{"formula": "Si3CGe2", "sg": "P3m1, trigonal", "case": "neutral Ge on the Si site (Ge_Si) (next to 1 C), 24-atom cell", "xc": "GFN1-xTB (tight binding)", "density of states within about 0.4 eV of the Fermi level [states/eV per atom]": 0.110}
{"formula": "InTaS2Se2", "sg": "P21/c, monoclinic", "case": "substitutional As on the S site (As_S), 12.5% As", "xc": "DFT-PBEsol", "remark": "doubtful: the average over energy may be far from the value at the Fermi level itself, and can even change the other way", "density of states within about 0.4 eV of the Fermi level [states/eV per atom]": 0.308}